Crystal, System, Theory, Integrated spin density summed over all C sites [electrons], Integrated spin density summed over all F sites [electrons], Integrated spin density summed over all Si sites [electrons]
4H-carborundum, "F–vacancy complex (F_{C}–V_{C}), polytype: 4H, charge: 0, electron spin: 1/2, sites: quasi-cubic C + quasi-cubic C, symmetry: ~C1", r2SCAN on HSE06 geometries, 0.19, 0.10, 0.71